Computed values

* Co(0001) precovered with one monolayer of H in threefold fcc hollows, aniline adsorbed, 0.84 nm² supercell, gas pressure 10 Pa: transition-state theory on optB88-vdW//r²SCAN+rVV10 (remark: not checked against measurements) log10(θ) at adsorption-desorption equilibrium for the intact molecule, 250 °C, reactions ignored -5.8
* β-Si3N4(0001) with 6.0 OH and 6.0 NH per nm², ordered monolayer of the aminosilane C8H21NSi (O-H* + R-SiMe2(NMe2) → O-SiMe2R* + HNMe2, R = butyl), 2 molecules per nm², 1 per cell: BEEF-vdW on rev-vdW-DF2 geometries (remark: not checked against measurements) reaction energy per molecule relative to the uncoated surface and gas-phase molecules (negative = favorable) -1.18 eV
* bixbyite In2O3 (No. 206), tin substitutional on indium neighboring an indium vacancy (Sn_In–V_In), charge -1, spin 1/2, on the In site with 6 O at a mean 2.18 Å and the In site with 6 O at a mean 2.19 Å, about C1 symmetry, nucleus: In with 6 O at 2.16 to 2.20 Å, 2.2 Å from the atom with the most spin: PBEsol on HSE06 geometries (remark: this charge is never the stable one) NQCC of ¹¹⁵In 164 MHz, atomic spin population (Voronoi partitioning) -0.004 electrons
* reduced-density amorphous InGaZnO4 (ρ = 5.53 g cm⁻³), Ga atom (bonded to 4 O; 2.96 Å from the defect) at an O vacancy holding one H (charge +1; as H on metal; the missing O was bonded to 2 In and 1 Ga; nearest metals Ga at 2.0 Å, In at 2.1 Å, In at 2.7 Å, Ga at 3.0 Å and Zn at 3.3 Å): r2SCAN (remark: not checked against measurements; a learned potential made the glass; without the cell's charged background, about 0.2 eV higher per unit of positive charge; with the core hole its sign may differ) initial-state Ga 1s core-level shift (CLS) from the mean Ga binding energy in the defect-free film 0.12 eV, Ga 1s binding energy shift in the initial-state approximation, relative to the same atom without the defect 0.25 eV
* SiI4 on the 2×1 reconstructed Si(100) surface terminated by one Cl per dimer atom, molecularly adsorbed at 0.85 per nm²: HSE06-D3//r²SCAN+rVV10 (remark: not checked against measurements) adsorption energy (negative if bound) -0.60 eV
* amorphous SiO2 with 4.1 OH per nm², reaction Ru(tmm)(CO)3 → Ru(tmm)(CO)2* + CO (Ru(tmm)(CO)3 = tricarbonyl(trimethylenemethane)ruthenium) at a full inhibitor layer of 1,3-dimethylimidazol-2-ylidene (bound by IMe + H* → C5H9N2*; 0.7 per nm²), 1.45 nm² cell: rev-vdW-DF2//r²SCAN+rVV10 (remark: not checked against measurements; one patch of a glass that a learned potential made; the slab has a lower form) reaction energy to the adsorbed products, relative to the separated reactants 0.42 eV, overall energy change of reaction from isolated reactants to isolated products 0.61 eV
* amorphous Ga-Zn-O with Ga:Zn = 1:1, O atom (bonded to 2 Ga and 1 Zn; 3.21 Å from the defect) at an O vacancy (charge 0; the missing O was bonded to 3 Ga; nearest metals Ga at 1.5 Å, Ga at 1.7 Å, Ga at 2.7 Å, Zn at 3.1 Å and Zn at 3.2 Å): r2SCAN (remark: not checked against measurements; a learned potential made the glass; with the core hole its sign may differ) initial-state O 1s core-level shift (CLS) from the mean O binding energy in the defect-free film -0.54 eV, O 1s binding energy shift in the initial-state approximation, relative to the same atom without the defect -0.16 eV
* the gas-phase reaction TiCl4(OMe2) → TiCl4 + Me2O: ωB97M(2)//PBE0-D3(BJ) (remark: not checked against measurements) BDE at 298 K 41.3 kJ mol⁻¹
* EtCpH adsorbed on Al/Ir-terminated IrAl(110), EtCpH: 1-ethylcyclopentadiene: rev-vdW-DF2 (remark: this method missed its lab check) adsorption energy E_ads (negative = bound) -2.09 eV, formation energy relative to CH4(g) and H2(g) 5.02 eV
* the aqueous conversion of [Cu(HO2)3(H2O)]⁻ (square planar, doublet, ligand bound by 3 O, protonated at O ×3) to [Cu(HO2)2(H2O2)(OH)(H2O)]⁻ (square pyramidal, doublet, ligand bound by 2 O and 1 OH, protonated at O ×3 and coordinated O), balanced by liquid water; ligand, in any protonation state: peroxide: ωB97M-V/SMD//B3LYP-D4 with no outer waters (remark: not checked against measurements) standard Gibbs energy change at 25 °C 23.4 kJ mol⁻¹
* amorphous HfO2 film surface with an areal OH density of 6.7/nm², reaction O-H* + HfCp2Me2 → O-Hf(C5H5)2Me* + CH4 (HfCp2Me2 = bis(cyclopentadienyl)dimethylhafnium) at a full inhibitor layer of butanethiol (bound by BuSH + OH* → C4H9S* + H2O; 3.3 per nm²), less one molecule per cell,, 1.19 nm² supercell: rev-vdW-DF2//r²SCAN+rVV10 (remark: not checked against measurements; one patch of a glass that a learned potential made; the top may be a constrained point on the way into the layer) apparent activation energy relative to the separated reactants -0.26 eV, change in transition-state energy on inhibition, inhibited minus uninhibited, most favourable site on each surface 0.01 eV
* am-Al2O3 with a surface OH concentration of 7.2 per nm², surface O atom (bonded to H and 2 Al; accepting an H bond from O, donating an H bond to Cl, donating an H bond to O; 2.5 Å below the adsorbate-free surface's top heavy atom) beside reacted ClF3 (split into ClFO (with O from the slab, with no bond to the surface) and 2 × F (on Al)), adsorbate coverage of 0.90 per nm²: r²SCAN on r²SCAN+rVV10 geometries (remark: one small patch, and a learned potential made the glass; the surface is metastable, as it has a lower form; other products may be lower) ground-state q_Bader(O) -1.57 e, Bader charge on core-ionised O, counting the hole's positive charge -0.91 e
* clean Ru(0001), (2,4-dimethylpentadienyl)(ethylcyclopentadienyl)ruthenium adsorbed on a full inhibitor layer of pyridine (bound by pyridine → pyridine*; 2.5 per nm²), 1.57 nm² supercell: transition-state theory on r²SCAN+rVV10 (remark: not checked against measurements; with estimated vibrations) Arrhenius E_des for intact molecular desorption at 250 °C 0.77 eV, log10(ν_des / s⁻¹) for desorption of the intact molecule at 250 °C 18.9, base-10 logarithm of the rate constant for desorption of the intact molecule in s⁻¹ at 150 °C 9.7, base-10 logarithm of the rate constant for desorption of the intact molecule in s⁻¹ at 250 °C 11.5, base-10 logarithm of the rate constant for desorption of the intact molecule in s⁻¹ at 350 °C 12.7
* gas-phase reaction Ru(C6H6) + C6H5OH → RuH(OC6H5)(C6H6), second reactant: a molecular model of a phenolic hydroxyl; surface modeled: an oxidised carbon mask, or a resist: ωB97M-V//ωB97X-D3(BJ) (ωB97X-V for some structures) (remark: not checked against measurements; another of the model's groups binds in the highest saddle, which may lie too low) ΔH‡ (298 K, singlet path, vs. separated reactants) -43.3 kJ mol⁻¹
* gas-phase reaction Zn(NHtBu)2 → Zn(NHtBu) + NHtBu: a collision-limit estimate on PBE0-D3(BJ) (remark: not checked against measurements) log10 of an upper bound on the high-pressure rate constant in s⁻¹ at 200 °C -14.5, log10 of an upper bound on the high-pressure rate constant in s⁻¹ at 300 °C -8.4, log10 of an upper bound on the high-pressure rate constant in s⁻¹ at 400 °C -4.1
* amorphous In-Ga-Zn-O (In:Ga:Zn = 2:1:1), O atom (bonded to 2 In and 1 Ga; to 3 In and 1 Ga without the defect; 3.51 Å from the defect) at interstitial H (charge +1; as a hydroxyl; nearest metals Ga at 2.3 Å, In at 2.4 Å, Ga at 2.5 Å, Ga at 2.8 Å and In at 3.0 Å): LAK on r²SCAN geometries (remark: such values missed their lab check; a learned potential made the glass) C_Q(¹⁷O) -3.39 MHz
* amorphous In-Ga-Zn oxide (In:Ga:Zn = 4:1:1), O atom (bonded to 3 In at 2.05 to 2.11 Å), defect-free, quenched sample 1: HSE06 on r²SCAN geometries (remark: such values missed their lab check; a learned potential made the glass) C_Q(¹⁷O) 5.25 MHz
* gas-phase reaction Al(NMe2)2(OiPr) → Al(NMe2)(OiPr) + NMe2: a collision-limit estimate on ωB97M(2)//PBE0-D3(BJ) (remark: not checked against measurements) log10 of an upper bound on the high-pressure rate constant in s⁻¹ at 200 °C -22.1, log10 of an upper bound on the high-pressure rate constant in s⁻¹ at 300 °C -14.8, log10 of an upper bound on the high-pressure rate constant in s⁻¹ at 400 °C -9.6
* aqueous conversion of [Cr(OH)(H2O)4]⁺ (square pyramidal, quintet) to [Cr(OH)(H2O)3]⁺ (square planar, quintet), mass-balanced with liquid-phase water: PBE0-D3(BJ)/SMD//B3LYP-D4 with no outer waters (remark: not checked against measurements) standard Gibbs energy change at 25 °C 2.3 kJ mol⁻¹
* isolated system of one neutral silver atom and one neutral thallium atom, projectile: Ag, target: Tl at rest, energy: lab frame, scattering: classical, potential: repulsive part, state: lowest found: scalar-relativistic r²SCAN (remark: not checked against measurements) nuclear stopping cross section per target atom at a projectile energy of 153 eV 401 eV Å², nuclear stopping cross section per target atom at a projectile energy of 458 eV 787 eV Å², nuclear stopping cross section per target atom at a projectile energy of 1528 eV 1510 eV Å², nuclear stopping cross section per target atom at a projectile energy of 4583 eV 2540 eV Å²
* unsupported 8-cation-layer (101) slab cleaved from ferroelectric o-Hf0.5Zr0.5O2 (Pca21), polar axis c, Hf and Zr in alternate planes, at +3% biaxial strain, with 1 × (OH⁻ added on the positive face and H⁺ added on the negative face) per 39 Å² cell: r²SCAN+rVV10 (remark: not checked against measurements) average metal–oxygen bond distance for O bonded to 2 cations at the negatively poled surface 1.98 Å, ⟨q_Bader⟩ of O bound to 2 cations at the P− face -1.24 e, average metal–oxygen bond distance for O bonded to 3 cations at the negatively poled surface 2.18 Å, ⟨q_Bader⟩ of O bound to 3 cations at the P− face -1.32 e, d_avg(OH–cation) for 2-fold coordination at the negative polar surface 2.26 Å, average Bader charge of OH coordinated to 2 cations on the negatively polarized surface -0.72 e
* gaseous Y(SH)3, name: tris(sulfanyl)yttrium: ωB97X-D3(BJ) zero-point energy EZP 0.696 eV, lowest harmonic vibrational frequency 41 1/cm, harmonic wavenumber of the highest-frequency mode 2715 1/cm
* Si-doped monoclinic HfO2 (space group P21/c), 12.5% of cation sites, with the dopants filling adjacent cation planes one after another normal to the b axis of the polar phase, relaxed lattice, Hf28Si4O64 simulation cell: r²SCAN+rVV10 (remark: the monoclinic phase is strongly distorted) average AIM (Bader) charge of Si 3.31 e, average AIM (Bader) charge of Hf 2.73 e, average AIM (Bader) charge of O -1.40 e
* otherwise bare Si(001)-(2×1), reaction H* + H* → H2(g) (recombinative desorption) at the two atoms of one dimer (Ge-H and Ge-H), 2.36 nm² surface cell: HSE06-D3(BJ)//r²SCAN+rVV10 (remark: r2SCAN+rVV10 missed its lab check on barriers; a higher saddle may lie on the way; other bonds change too; the surface rearranged as it relaxed) activation energy 2.03 eV, activation energy of the reverse reaction starting from the adsorbed products 0.85 eV